| Formula | Space group | Functional | DMC cohesive energy [eV per atom] |
|---|---|---|---|
| rhombohedral K$_{3}$AlZrBr$_{10}$ | R3m, #160 | diffusion Monte Carlo on cohesion (with LDA's fixed nodes) | 3.47 |
| monoclinic SiB$_{2}$O$_{5}$ | C2, #5 | diffusion Monte Carlo on cohesion (with LDA's fixed nodes) | 6.58 |
| tetragonal MgBe$_{3}$S$_{4}$ | I$\bar{4}$2m, #121 | diffusion Monte Carlo on cohesion (with LDA's fixed nodes) | 4.24 |
| K2NiF4-type Ba$_{2}$ZrS$_{4}$ | - | diffusion Monte Carlo on cohesion (with LDA's fixed nodes) | 5.28 |